Crystal, Case, Theory, Remark, Solution energy (against a free Ga atom) [eV]
an extra Ga atom in amorphous AlN, "charge 0, mean over cells' lowest sites", HSE06 on r2SCAN geometries, not checked against measurements; a learned potential made the glass; charge or spin leaves the guest in some cells, -0.66